DFT results

DFT (r2SCAN) predicts that an O atom (bonded to 3 In and 1 Ga; 3.24 Å from the defect) at an O vacancy (charge +2; the missing O was bonded to 1 In and 2 Ga; nearest metals In at 2.1 Å, Ga at 2.2 Å, Ga at 2.4 Å, Ga at 3.0 Å and Ga at 3.7 Å) in a-InGaO (In:Ga = 1:2) (remark: not checked against measurements; a learned potential made the glass; includes a lasting rearrangement of the glass; without the cell's charged background, about 0.2 eV higher per unit of positive charge; with the core hole its sign may differ) has an initial-state oxygen 1s core-electron binding energy minus its mean value in the film without defects of -0.14 eV and an initial-state contribution to the O 1s binding energy shift, referenced to the same atom with no defect present of 0.02 eV.

DFT (r2SCAN) gives B_Si at the C-core 90° Shockley partial in the basal plane of SiC (P6<sub>3</sub>mc, No. 186) (4H polytype, Burgers vector 1/3⟨1-100⟩, line along ⟨11-20⟩, glide plane (0001), core structure: glide set, with the single-period reconstruction, one defect per 12.3 Å of line) (remark: this method missed its lab check in Si) a segregation energy to the dislocation for charge state -1, sign chosen so that positive means attraction of 0.54 eV and a segregation energy to the dislocation for charge state 0, sign chosen so that positive means attraction of 1.37 eV.

harmonic transition-state theory on RPBE//rev-vdW-DF2 gives the formation of Ta(CH<sub>3</sub>CH(CH<sub>2</sub>)CH<sub>3</sub>)Br<sub>4</sub>* and Al(CH<sub>3</sub>CH(CH<sub>2</sub>)CH<sub>3</sub>)2Br* from TaBr<sub>4</sub>* and Al(CH<sub>3</sub>CH(CH<sub>2</sub>)CH<sub>3</sub>)3Br* on the Al-terminated (110) facet of Al<sub>3</sub>Ta (remark: a much lower path may exist) a log10 of the forward reaction rate per site in s⁻¹ at unit coverages and 200 °C of -12.1, a log10 of the forward reaction rate per site in s⁻¹ at unit coverages and 300 °C of -7.9, a log10 of the forward reaction rate per site in s⁻¹ at unit coverages and 400 °C of -5.0 and a log10 of the backward rate constant in site⁻¹ s⁻¹ at 300 °C and unit coverages of 1.5.

PBEsol on r2SCAN geometries predicts that magnesium diffusing by the vacancy mechanism in HfN (Fm-3m, No. 225) (replacing hafnium, with a hafnium-site vacancy as its partner) (remark: not checked against measurements; activation energies built on it missed their lab check) has a migration barrier in all three dimensions of 4.55 eV and a highest transition-state energy among the impurity hops, referenced to the ground-state impurity–vacancy complex of 2.46 eV.

r2SCAN+rVV10 gives the reaction CH4(g) → CH3* + H* (dissociative adsorption; CH3 goes to the In adatom and H to the N rest atom) at an adatom and the nearest rest atom (bare In and bare N) on clean InN(000-1)-2×2 with In adatoms (1.30 nm² cell) (remark: this method missed its lab check on barriers; a spin crossing wasn't calculated) a transition-state energy relative to the adsorbed state of 0.50 eV, a transition state energy with respect to the isolated reactants of 0.30 eV, a reverse activation barrier E<sub>a</sub>(rev) of 2.59 eV and an overall barrier height, largest energy difference between any state and a later, higher one of 0.50 eV.

ωB97M-V//ωB97X-D3(BJ) gives the gas-phase ion-pair formation e⁻ + CrCp(OH) → CrCp⁺ + OH⁻ + e⁻ (remark: not checked against measurements) a thermochemical threshold at 0 K of 9.00 eV.

RPBE predicts that a single Cu adatom at an A step (with a square microfacet) of Mg(0001) (remark: the same calculation in r2SCAN+rVV10 missed its lab check on barriers; the adatom is metastable, as it's lower once it enters or rearranges the surface) has an energy barrier for adatom hops across the upper terrace of 0.022 eV, an E<sub>d</sub> for hopping along the lower side of the step edge of 0.451 eV, an activation energy for hopping down over the step edge, starting at the upper edge of 0.209 eV, an ESB for a descending hop (descent transition state relative to terrace transition state) of 0.098 eV, an energy barrier for an adatom at the upper step edge to descend by exchange with a step-edge atom of 0.014 eV and an excess energy of the exchange-descent transition state over the terrace-diffusion transition state of -0.097 eV.

rev-vdW-DF2 predicts that the step Al(CH<sub>3</sub>)<sub>2</sub>Cl* → Al(CH<sub>3</sub>)<sub>2</sub>* + Cl* on Cp-precovered Al<sub>3</sub>Sc(111) (Al/Sc termination, 3.0 Cp nm⁻²) (2.03 nm² of surface per periodic cell) (remark: this method missed its lab check on clean surfaces' barriers; the saddle has no imaginary mode on a rigid slab; the surface itself rearranges; may include a further rebuilding of the surface) has a transition-state energy relative to the gas-phase reactant of -0.56 eV.

r2SCAN with HSE06 band edges predicts that Ar<sub>i</sub> in cubic GaP (remark: the carriers may be the host's own; a lower state may be missing) has a highest stable charge state of 2 e and a lowest thermodynamically stable charge state of 0.00 e.

optB88-vdW on rev-vdW-DF2 geometries gives an ordered monolayer of the thiol C10H5F17S (R-SH → RS* + H*, R = 1H,1H,2H,2H-perfluorodecyl, H* on a surface anion) on bare (001)-oriented monoclinic ZrO<sub>2</sub> surface (remark: this kind of calculation missed its lab check; at one density or more, includes a rearrangement of the surface) a most stable coverage by energy per molecule (among 1.86, 2.48 and 3.73) of 1.86 molecules/nm².

optB88-vdW//rev-vdW-DF2 gives the reaction Al(N(CH3)2)(Me-amd)* → Al(N(CH3)2)* + Me-amd* on Al/Cu-terminated θ-CuAl2(101) (Me-amd: N,N'-dimethylacetamidinate) (remark: this method puts whole depositions too far uphill) a reaction energy for separately adsorbed reactants and products of 0.46 eV.

hybrid DFT (HSE06) predicts that the (Ba<sub>Hf</sub> + Nb<sub>Hf</sub>) complex in baddeleyite-type HfO<sub>2</sub> (charge -2, spin 1/2, about C1 symmetry, nucleus: Ba with 7 O at 2.37 to 2.59 Å, part of the defect, 3.34 Å from the atom with the most spin) (remark: the isotropic part lacks core polarization) has a principal ¹³⁷Ba hyperfine value (smallest in size) of -1.68 MHz, a principal ¹³⁷Ba hyperfine value (middle in size) of -2.67 MHz and a principal ¹³⁷Ba hyperfine value (largest in size) of -3.07 MHz.